DFT results

ordered Al0.5Ga0.5Te in No. 8 (+3% biaxial (001) strain at constant perpendicular cell length) was studied in SevenNet-l3i5+D3(BJ) (machine-learned potential), where its strain energy equals 15.57 meV/atom and its average in-plane normal stress (+ tensile, − compressive) equals 2.566 GPa.

Within MACE-MPA-0 (machine-learned potential), KNbO3 in No. 221 (uniaxial strain ε = +1% along [001]) is found to have a strain energy of 1.257 meV/atom and a longitudinal stress in uniaxial tension (+) or compression (−) of 2.966 GPa.

Within GGA-PBEsol, Cs3NaTe4 in Immm (+1.6% uniaxial strain along [001], other dimensions held) is found to have a strain energy of 0.852 meV/atom and a longitudinal stress in uniaxial tension (+) or compression (−) of 0.459 GPa.

Within PET-OMAD-S (machine-learned potential), As4Te3 in No. 166 (+1.6% biaxial (0001) strain at constant perpendicular cell length) is found to have a strain energy of 4.626 meV/atom and an average in-plane normal stress (+ tensile, − compressive) of 1.819 GPa.

Within PET-OMat-S (machine-learned potential), Ti2PSb in P63/mmc (+2% uniaxial strain along [11-20]) is found to have a strain energy of 3.107 meV/atom and a longitudinal stress in uniaxial tension (+) or compression (−) of 2.680 GPa.

ordered InSb0.5As0.5 in No. 115 (uniaxial strain ε = +0.5% along [110]) was studied in DFT-LDA, where its strain energy equals 0.061 meV/atom and its longitudinal stress in uniaxial tension (+) or compression (−) equals 0.166 GPa.

Within GGA-PBEsol, In3GaAs2Sb2 in No. 38 ((010) in-plane biaxial strain of -1%) is found to have a strain energy of 1.881 meV/atom and an average in-plane normal stress (+ tensile, − compressive) of -0.986 GPa.

SrCu2O3 in No. 59 (uniaxial strain ε = -3% along [001]) was studied in PET-OMat-S (machine-learned potential), where its strain energy equals 3.794 meV/atom and its longitudinal stress in uniaxial tension (+) or compression (−) equals -2.982 GPa.

Within GGA-PBEsol, corundum-type In2O3 ([1-100]–[11-20] shear strain: +4.5%) is found to have a strain energy of 5.343 meV/atom and a shearing stress (τ) of 2.950 GPa.

In2Ga3P4As in No. 8 (uniaxial strain ε = -2% along [100]) was studied in GFN1-xTB (tight binding), where its strain energy equals 3.114 meV/atom and its longitudinal stress in uniaxial tension (+) or compression (−) equals -2.089 GPa.

Within r2SCAN meta-GGA, Li5HCl4 in No. 139 (under uniaxial strain of +2% in the [110] direction, other dimensions fixed) is found to have a strain energy of 0.932 meV/atom and a longitudinal stress in uniaxial tension (+) or compression (−) of 1.150 GPa.

Within EAM (force field), Ag4Au4Al in No. 8 ((001) in-plane biaxial strain of -2%) is found to have a strain energy of 4.283 meV/atom and an average in-plane normal stress (+ tensile, − compressive) of -2.147 GPa.